Computed values

* cubic Ta in #229, Heᵢ migration, helium pressure of 1 bar, dilute limit assumed, ignoring compound formation: RPBE + harmonic transition-state theory on rescaled r2SCAN geometries and vibrations (remark: not checked against measurements; rough, as the barrier is comparable to kT) log10 permeability in atoms/(m·s) at 100 °C -34.7, log10 permeability in atoms/(m·s) at 400 °C -12.0, log10 permeability in atoms/(m·s) at 800 °C -1.5